MnPd7 intermetallic [Fm-3m], (111) facet | r2SCAN | surface formation energy 1.54 J/m2
pseudobrookite Sc2TiO5, (011) facet | r2SCAN | surface formation energy 1.05 J/m2